Computed values

1. gold(III) phosphate [C2/c, monoclinic]: r2SCAN bulk modulus K 33 GPa
2. AlIrZr [Pnma, orthorhombic]: r2SCAN bulk modulus K 170 GPa
3. Sn<sub>7</sub>Ba<sub>6</sub>S<sub>20</sub> [C2/c, monoclinic]: r²SCAN+rVV10 bulk modulus K 36 GPa
4. SnNi<sub>6</sub>Hf [P4/mmm, tetragonal]: r2SCAN bulk modulus K 192 GPa
5. In<sub>2</sub>AuMg [Cmcm, orthorhombic]: r2SCAN bulk modulus K 70 GPa
6. Zn<sub>4</sub>Ca<sub>3</sub>P<sub>2</sub> [P-62m, hexagonal]: r2SCAN bulk modulus K 60 GPa
7. KAgCO3 [Ibca]: r2SCAN bulk modulus K 40 GPa
8. C24H30Dy2O18P6 [P-1]: r²SCAN+rVV10 bulk modulus K 19 GPa